DFT results

Within HISS, a W vacancy near the interface of amorphous HfO2 on monolayer WS2 (3.1 Å into the monolayer WS2 from interface 2, at a site bonded to 6 S, Fermi level at the VBM of monolayer WS2, against bcc W) (remark: one site in one model; not converged with the cell's size; a hybrid's energy for a metal is a doubtful reference; not checked against measurements) is found to have an E_f (q = +2) of 6.36 eV and an E_f (q = -4) of 14.12 eV.

Within optB88-vdW//rev-vdW-DF2, Al(C5H7O2) adsorbed on Pt(111) (acac: acetylacetonate) (remark: the same calculation in rev-vdW-DF2 missed its lab check) is found to have a formation energy ΔEf with respect to solid aluminum and gaseous CH₄, H₂O and H₂ of 0.74 eV.

Within HISS, substitutional Ga on the Si site near the interface of SiO₂ on the polar faces of Al₀.₂₅Ga₀.₇₅N (1.8 Å into the amorphous SiO2 from interface 1, the metal face, (0001), of Al0.25Ga0.75N against SiO2, at a site bonded to 4 O, Fermi level at the VBM of Al0.25Ga0.75N, against α-Ga and Si) (remark: one site in one model; a hybrid's energy for a metal is a doubtful reference; not checked against measurements) is found to have an E_f (q = +1) of 4.37 eV, an E_f (q = 0) of 5.49 eV and an E_f (q = -1) of 6.82 eV.

Within r2SCAN+rVV10//rev-vdW-DF2, SiHI2 adsorbed on Ru/Si-terminated CsCl-type RuSi(110) precovered with 6.2 CO per nm² (A = 0.97 nm²) (remark: the same calculation in rev-vdW-DF2 missed its lab check on clean surfaces) is found to have a formation energy referenced to gas-phase HI, SiH₄ and H₂ of -2.96 eV and a change in adsorption energy relative to the clean surface (positive = weaker binding) of 0.68 eV.

Within r2SCAN+rVV10, S substituting for O near the interface of amorphous SiO₂ on single-layer MoS₂ (3.2 Å into the amorphous SiO2 from interface 2, at a site bonded to 2 Si, Fermi level at the VBM of monolayer MoS2, against orthorhombic S8 and O2 molecules) (remark: one site in one model; not checked against measurements) is found to have an E_f (q = 0) of 3.47 eV.

O interstitial near the amorphous Al₂O₃/amorphous InGa₃Zn₂O₈ interface (4.4 Å into the amorphous InGa3Zn2O8 from interface 1, bonded to 1 In + 2 O at charge +2, bonded to 1 Ga + 1 In + 1 Zn at charge -2, Fermi level at the VBM of amorphous InGa3Zn2O8, against O2 molecules) was studied in HSE06 hybrid DFT (remark: one site in one model; the defect moves or rebonds away from this site; its depth differs with its charge; not checked against measurements), where its E_f (q = -1) equals 2.98 eV and its E_f (q = -2) equals 4.22 eV.

substitutional Ga on the Si site near the interface of Si₃N₄ on the polar faces of GaN (0.8 Å into the amorphous Si3N4 from interface 2, the N face, (000-1), of GaN against Si3N4, at a site bonded to 4 N, Fermi level at the VBM of GaN, against α-Ga and Si) was studied in r2SCAN meta-GGA (remark: one site in one model; not checked against measurements), where its E_f (q = -1) equals 3.71 eV.

Within HSE06 (relaxed in HSE06), amorphous indium gallium zinc oxide (In:Ga:Zn = 4:1:1 in atomic ratio) with interstitial chlorine (at a site where it sits at charge -1 as a chloride ion, Cl bonded to Zn at 2.33 Å, Zn at 2.52 Å and In at 2.64 Å, EF at the CBM, referenced to ½Cl₂) (remark: a learned potential made the glass; not checked against measurements; one site in one model; includes a lasting rearrangement of the glass) is found to have an E_f (q = -1) of -1.03 eV.

Within rev-vdW-DF2, I-precovered Mo(110) (5.3 I per nm²) with adsorbed CH₂CH₂OH (A = 1.12 nm²) (remark: this method missed its lab check on clean surfaces) is found to have a formation energy referenced to gas-phase CH₄, H₂O and H₂ of 1.62 eV and a change in adsorption energy relative to the clean surface (positive = weaker binding) of 0.73 eV.

O-site F in amorphous In-Ga mixed oxide ([In]:[Ga] = 3:1) (O site, original bond lengths 1.85 Å (Ga) and 2.17, 2.31, 2.32 Å (In), Fermi energy at the CBM, relative to ½F₂ and ½O₂) was studied in HSE06 hybrid DFT (remark: a learned potential made the glass; not checked against measurements; one site in one model), where its E_f (q = +1) equals -0.80 eV.

SiHCl₂ on the Si-terminated IrSi(011) surface (axes b < a < c) with a precoverage of 19.1 Ir per nm² (A = 1.57 nm²) was studied in rev-vdW-DF2 (remark: this method missed its lab check on clean surfaces; an adsorbed state may be short-lived), where its formation energy referenced to gas-phase HCl, SiH₄ and H₂ equals -3.60 eV.

Within r2SCAN+rVV10//rev-vdW-DF2, OCFO* on Ir(100) (remark: the same calculation in rev-vdW-DF2 missed its lab check) is found to have an E_form using H₂O, CH₄, HF and H₂ gases as references of 1.55 eV.

Within HSE06+D3(BJ), an O vacancy near the a-Al₂O₃/monolayer-MoS₂ interface (a-Al₂O₃, distance to interface 1: 3.7 Å, site coordination: 3 Al, EF = E_VBM(ML MoS₂), reference: O₂ molecule) (remark: one site in one model; not checked against measurements) is found to have an E_f (q = 0) of 6.85 eV.

Ga_Hf near the a-HfO₂/a-In₃GaZn₂O₈ interface (5.8 Å into the amorphous HfO2 from interface 1, at a site bonded to 6 O, Fermi level at the VBM of amorphous In3GaZn2O8, against α-Ga and hcp Hf) was studied in HISS (remark: one site in one model; a hybrid's energy for a metal is a doubtful reference; not checked against measurements), where its E_f (q = +1) equals 6.09 eV, its E_f (q = 0) equals 8.08 eV and its E_f (q = -1) equals 8.80 eV.

Within RPBE on r2SCAN geometries, a neutral Zr vacancy in ZrSi2 (space group Cmcm) (remark: not checked against measurements) is found to have a formation energy referenced to bulk Zr of 3.28 eV.

interstitial O in amorphous In-Zn oxide (In:Zn = 1:5) (at a site where it rests at charge 0 as a peroxide ion, with O bonded to In at 2.16 Å, In at 2.21 Å, and O bonded to Zn at 1.97 Å, Zn at 2.00 Å, Fermi level at the conduction band minimum, against ½O2) was studied in r2SCAN meta-GGA (remark: a learned potential made the glass; not checked against measurements, and a related check on crystals missed; one site in one model; includes a lasting rearrangement of the glass), where its E_f (q = -2) equals -1.00 eV.